DFT results

MgNiGe (space group #62); DFT (r2SCAN); absolute value of the nuclear quadrupole coupling constant of nickel: 11.8 MHz; highest pure quadrupole resonance frequency of nickel: 6.34 MHz; main component V_zz of the EFG tensor at Ge: 6.78 ×10²¹ V/m²; (V_xx − V_yy)/V_zz at the Ge site: 0.28; absolute value of the nuclear quadrupole coupling constant of germanium: 32.1 MHz; highest pure quadrupole resonance frequency of germanium: 5.32 MHz
MnCoNiIn (space group #216); DFT (r2SCAN); total magnetic moment per atom: 1.31 μB/atom
C8H12BrNO3 (space group #1); r2SCAN+rVV10; volume: 9.3 Å³ per atom
Ba2IrPdIn4 (space group #38); DFT (r2SCAN); B_0: 48 GPa
La2Pd5Al3 (space group #72); DFT (r2SCAN); reflectivity for light of wavelength 450 nm: 51 %; reflectivity for light of wavelength 550 nm: 53 %; reflectivity for light of wavelength 633 nm: 60 %; reflectivity for light of wavelength 650 nm: 60 %
Pb3CrO6 (space group #36); r2SCAN+rVV10; O 2p orbital occupancy per atom: 4.8; centroid of the occupied O 2p PDOS (E_VBM = 0): -3.12 eV
PbS (space group #11); r2SCAN+rVV10; hole mass 22° off the bc-plane normal: 0.20 m₀; hole effective mass m_h* at 8° to the [101] axis: 0.38 m₀; b-axis hole mass m_h,b: 1.1 m₀ [measured: PbS (Fm-3m): hole mass = 0.1 m_e (approximate)]
MoMn2GaN (space group P4/mmm); DFT (r2SCAN); logarithmic derivative of the magnetic moment with respect to volume: 1.11; hydrostatic bulk modulus: 155 GPa
CaCoP (space group P4/nmm); r2SCAN+rVV10; net magnetization: 0.11 T; spin polarisation at the Fermi level: 34 %
Ti3AlO (space group Pm-3m); DFT (r2SCAN); ε_2 at 3 eV excluding the intraband (Drude) term: 13; ε_2 at 5 eV excluding the intraband (Drude) term: 7.4
ZnZrTe2 (space group #38); DFT (r2SCAN); Zn 3d projected DOS at the Fermi level (states/eV per Zn atom): 0.005; Zr 4d projected DOS at the Fermi level (states/eV per Zr atom): 0.32; Te 5s projected DOS at the Fermi level (states/eV per Te atom): 0.005; Te 5p projected DOS at the Fermi level (states/eV per Te atom): 0.060
Ba2Pt3AgGa4 (space group #115); DFT (r2SCAN); width of the photon-energy range with hyperbolic dispersion: 0.00 eV; average interband ε₂ between 800 and 2500 nm: 39